Task: estimate the RPBE on rescaled r2SCAN geometries result for a free-standing 0.85 nm thick (0001) film of Ru in P63/mmc (4 atomic layers) (remark: this method missed its lab check on elements' work functions).
Answer: work function 4.80 eV

Q: What does DFT-r2SCAN give for an unsupported (100) film with a thickness of 1.75 nm, made of wolfram (W) in Im-3m, No. 229 (11 monolayers) (remark: this method missed its lab check on elements' work functions)?
A: The work function is 4.04 eV.

Q: What does PBEsol on rescaled r2SCAN geometries give for a free-standing wire, 0.83 nm across and running along [10-10], of tungsten monocarbide (WC) in P-6m2, No. 187 (26 atoms per unit cell, composition W13C13) (remark: this method missed its lab check on elements' work functions)?
A: The work function is 4.47 eV.

Q: What does rev-vdW-DF2 give for a layer of adsorbed CHC on Si-terminated TiSi(210) (lattice parameters b < c < a) (in-plane cell area 0.97 nm²) (remark: the surface itself rearranges)?
A: The work function (6.2 per nm²) is 4.38 eV, the mean Bader charge per adsorbate (6.2 per nm²) is -2.01 e, the work function (7.2 per nm²) is 4.22 eV, the mean Bader charge per adsorbate (7.2 per nm²) is -1.78 e, the work function (9.2 per nm²) is 3.60 eV and the mean Bader charge per adsorbate (9.2 per nm²) is -1.59 e.